HISS predicts that a Si dangling bond (backed by three C) with added SH near the interface of SiO2 on the polar faces of 4H-SiC (model 3) (depth 0.7 Å in the 4H-SiC, SiO2 on Si-face (0001), interface 1) (remark: one site in one model; the site was built around H, so may be tight; a lower structure may be missing; its depth differs with its charge; not checked against measurements) has a binding energy (positive if bound) relative to a free SH radical (charge 0 before and after) of 3.41 eV, a binding energy (positive if bound) relative to a free SH radical (Fermi level at the VBM of 4H-SiC) of 1.58 eV, a binding energy (positive if bound) relative to a free SH radical (Fermi level at mid-gap of 4H-SiC) of 3.41 eV and a binding energy (positive if bound) relative to a free SH radical (Fermi level at the CBM of 4H-SiC) of 3.05 eV. r²SCAN gives a Si dangling bond (backed by three Si) with added SH near the interface of HfO2 on Si(001) (0.7 Å into the Si from interface 2, the lower (001) face of Si against HfO2) (remark: one site in one model; the site was built around H, so may be tight; a lower structure may be missing; the passivant also bonds to other atoms; a nearby site is lower; a lower state of another sort isn't counted; its depth differs with its charge; not checked against measurements) a binding energy (positive if bound) relative to a free SH radical (charge 0 before and after) of 3.77 eV, a binding energy (positive if bound) relative to a free SH radical (Fermi level at the VBM of Si) of 3.62 eV, a binding energy (positive if bound) relative to a free SH radical (Fermi level at mid-gap of Si) of 3.24 eV and a binding energy (positive if bound) relative to a free SH radical (Fermi level at the CBM of Si) of 2.86 eV.